Calculated properties

formula, space group, case, functional, result, lab value
triclinic ordered PdTe0.5Se0.5S, P1, "P1 ordering, 44% unlike pairs", PET-MAD-S 1.6 (machine-learned potential), Voigt–Reuss–Hill shear modulus 19.60 GPa; Young's modulus E in the Hill approximation 49.33 GPa; maximum phonon frequency at Γ (simulation cell) 380.7 1/cm; ΔE relative to the P21 configuration -5.061 meV per atom; Voigt-Reuss-Hill Poisson ratio ν_VRH 0.259; polycrystalline longitudinal sound velocity 3.217 km s⁻¹, -
Cu2HgAl2S5, Cc, -, GGA-PBEsol, heat of formation -0.65 eV/atom, -
rhombohedral Lu6TaO12, R-3, -, MACE-MPA-0 (machine-learned potential), Voigt–Reuss–Hill shear modulus 69.43 GPa; Young's modulus E in the Hill approximation 181.3 GPa; elastic constant C11 243.0 GPa; elastic constant C12 114.6 GPa; elastic constant C13 99.98 GPa; elastic constant C33 288.6 GPa, -
anticotunnite magnesium germanide, -, "(001)-plane biaxial strain: +1.6%, cell clamped out of plane", TASK, theoretical bandgap 0.00 eV, "unstrained Mg2Ge (Fm-3m): band gap 0.55 eV (polycrystal, thermal gap, extrapolated to 0 K)"